Cu4Sn (I4/m) (-1.6% biaxial strain in the (001) plane) was studied in mBEEF, where its mean density of states in a window of roughly ±0.2 eV centred on E$_{F}$ equals 0.247 states/eV per atom, its energy relative to the unstrained structure equals 4.085 meV per atom and its average in-plane stress (tensile positive) equals -2.075 GPa.
C1 N3 Ta1 Ti3 (P4mm, No. 99) was studied in LDA, where its mean density of states in a window of roughly ±0.2 eV centred on E$_{F}$ equals 0.405 states/eV per atom.
Within PBEsol, N1 Ni1 Ti3 (Cmcm, No. 63) is found to have a mean density of states in a window of roughly ±0.2 eV centred on E$_{F}$ of 0.603 states/eV per atom, a G$_{H}$ of 100.4 GPa, a VRH Young's modulus of 256.8 GPa, a ν$_{VRH}$ of 0.279, a longitudinal sound velocity v$_{l}$ (polycrystalline) of 7.526 km/s and a polycrystalline transverse sound velocity of 4.166 km/s.
BaSrF2 (R-3m) (-1.5% biaxial strain in the (0001) plane) was studied in HSE06, where its mean density of states in a window of roughly ±0.2 eV centred on E$_{F}$ equals 0.189 states/eV per atom, its Fermi velocity averaged over the Fermi surface equals 2.873 10⁵ m/s, its energy relative to the unstrained structure equals 2.858 meV per atom and its average in-plane stress (tensile positive) equals -1.076 GPa.